Calculated properties

Zr6InAl (Pm-3), V substituting for Zr, 1 in 24
functional: HSE06
remark: doubtful: the cells may be in different spin or electronic states, so their differences needn't come from the stated change
density of states within about 0.4 eV of the Fermi level: 0.801 states/eV per atom

monoclinic Bi2IrSc4 (C2/c)
functional: r²SCAN+D3(BJ)
density of states within about 0.4 eV of the Fermi level: 0.632 states/eV per atom

Pt2In3 (P-3m1)
functional: HISS
density of states within about 0.4 eV of the Fermi level: 0.195 states/eV per atom

2H-tantalum diselenide, Zr_Ta, 12.5% Zr doping
functional: rVV10
remark: doubtful: the cells may differ in a second way, such as a distortion that only some of them made, so their differences needn't come from the stated change
density of states within about 0.4 eV of the Fermi level: 0.634 states/eV per atom

Nb5SnGe2 (Fmmm), neutral Ge vacancy (site 1 of 2), 32-atom cell
functional: r²SCAN+D3(BJ)-ATM
density of states within about 0.4 eV of the Fermi level: 0.433 states/eV per atom

triclinic S2Zr5 (P-1), neutral H_i, cell size N_atoms = 28
functional: HSE12s
density of states within about 0.4 eV of the Fermi level: 0.519 states/eV per atom

monoclinic Al2AuCa2Ge2Pd (Pm)
functional: PBEsol
density of states within about 0.4 eV of the Fermi level: 0.315 states/eV per atom

tetragonal ordered ScRu2Ga0.5Al0.5 (P4/mmm), neutral Ru_Sc (site 1 of 2), cell size N_atoms = 32
functional: HSE06
density of states within about 0.4 eV of the Fermi level: 0.769 states/eV per atom